Computed values

MeOH adsorbed on amorphous Al2O3 with 7.2 OH per nm², coverage 0.90 per nm², intact
functional: r2SCAN+rVV10
remark: one small patch, and a learned potential made the glass; the surface is metastable, as it has a lower form
shortest bond from adsorbate O to surface Al: 1.98 Å
largest C-O bond length change upon adsorption: 0.027 Å
largest C-H bond length change upon adsorption: -0.006 Å
largest O-H bond length change upon adsorption: 0.006 Å